Computed values

1. LaAg5Se4 (#12), (100) plane strained biaxially by +1.6%: HSE12 calculated band gap 0.9 eV
2. ordered In0.75Ga0.25Te0.5S0.5 (#22): DFT-r2SCAN (remark: doubtful: the gap is so narrow that the bands may be inverted) mean electron effective mass 0.66 m_e